Ag12Au2In5, slab cut parallel to the (100) plane, film thickness ~13 Å, plane indexed on the ordered lattice, Pd replacing the outermost In atoms / PBEsol / work function Φ: 4.47 eV
Pd3Pt4Ru(100) surface [I4/mmm, tetragonal], 7.7-Å-thick slab / HSE06 / work function Φ: 5.29 eV
CoRu4, slab cut parallel to the (0001) plane, parent-cubic {111} orientation, thickness of about 11 Å, with replacement of the outermost ruthenium by copper / PBEsol / work function Φ: 4.93 eV
LaSc2Y2, slab cut parallel to the (101) plane, film thickness ~12 Å, plane indexed on the ordered lattice, Zr replacing the outermost Sc atoms / PBEsol / work function Φ: 3.08 eV